DFT results

| formula | space group | case | method | remark | result |
|---|---|---|---|---|---|
| WSSe | #187 | P-6m2 site ordering, fraction of unlike pairs = 5% | GFN1-xTB (tight binding) | - | volume 17.9 Å³ per atom |
| ferroelectric lithium niobate | #161 | uniaxially strained by -1.6% along [0001] | DFT (PBEsol) | - | mean transverse strain 0.444 % |
| Zr5C2N3 | #12 | strained +3.6% in shear between [010] and [100] | DFT (PBE) | - | calculated band gap 0.00 eV |
| ordered Sn0.6Ge0.1Si0.3 | #8 | - | PBE+D3 | doubtful: it includes the strain energy of another functional's geometry | energy of formation 0.11 eV per atom |